Computed values

Calculations on a free-standing (111) film of 5 cation layers cut from cubic (Fm-3m) HfO2 (with 4 H2O taken up on each face per 44 Å² cell) with LDA on r²SCAN+rVV10 geometries (remark: not checked against measurements; the film left that phase as it relaxed, and what it became depends on the search) yield an energy relative to the bulk monoclinic (P21/c) phase and free H2O at 0 K of -69.9 meV per cation.
Calculations on a free-standing ZrO2 slab (parent phase: antipolar orthorhombic Pbca, orientation: (011), cation layers: 8) (indexed on a 10.1 × 5.3 × 5.1 Å cell, with 6 H2O taken up on each face per 74 Å² cell) with one-shot HSE06 on r²SCAN+rVV10 orbitals and geometries (remark: not checked against measurements) yield an energy relative to the bulk monoclinic (P21/c) phase and free H2O at 0 K of 33.0 meV per cation.